First-principles data

1. VLuO₃ perovskite: r2SCAN+U incompressibility 204 GPa
2. SnGa₄Sb₂S (I4̄2m): r2SCAN+rVV10 incompressibility 55 GPa
3. double perovskite YBa₂SbO₆: DFT-r2SCAN incompressibility 144 GPa
4. Pt₈DyP₂ (C2/m): DFT-r2SCAN incompressibility 197 GPa